Q: What does r²SCAN give for monoclinic Li3TaO4 (C2/m) (under biaxial strain of +1% in the (001) plane)?
A: The E_strain is 1.278 meV atom⁻¹ and the average in-plane stress (tensile positive) is 2.143 GPa.